Simulation summary

With vdW-DF3-opt2, we obtain for Mg4O3F2 (P-3m1) a net spin moment of 0.00 μB/atom.
Calculations on LiPS3 (C2/m) with r2SCAN yield a ΔH_f of -0.68 eV atom⁻¹.
With PBE, we obtain for Mn4Rh (I4/m) a PBE magnetic polarization μ_0M of 0.00 T.
With r2SCAN+rVV10, we obtain for KNaTe (Pnma, #62) a ΔH_f of -1.21 eV atom⁻¹.
Calculations on Cs₂O₉Os₂ (R3̄m, #166) with r2SCAN yield a cell volume per atom of 20.7 Å^3/atom.
With r2SCAN+rVV10, we obtain for Cl₆Cs₂HgPd (P4/mmm, #123) a maximum atomic magnetic moment μ_max of 0.87 μB, a saturation magnetisation μ_0M_s of 0.00 T and an energy change from FM to the most stable non-FM ordering of -100 meV per magnetic atom.
Calculations on InMn₂NaS₄ (P3̄m1, #164) with r2SCAN yield a stabilisation energy of the lowest-energy order found (collinear or non-collinear) with respect to the candidate's own magnetic order of 14.0 meV per magnetic atom, a stabilisation energy of non-collinear magnetic order at fixed crystal structure of 13.2 meV per magnetic atom, a relative spin angle θ for the closest neighbors that are not collinear of 120 °, a stabilisation energy of non-collinear magnetic order with respect to the lowest-energy collinear order of 11.9 meV per magnetic atom, a stabilisation energy of non-coplanar magnetic order with respect to the lowest-energy planar or collinear order of 0.0 meV per magnetic atom and an energy of the FM state above the lowest magnetic order (collinear or noncollinear) of 143 meV per magnetic atom.
Calculations on BMoSi₂Ti₄ (Fmmm, #69) with r2SCAN yield a D_calc of 5.16 g/cm^3, an E_compound − E_competing phases of 38 meV atom⁻¹, an E_coh of 5.71 eV atom⁻¹ and a density of states at the Fermi level of 0.57 per eV per atom.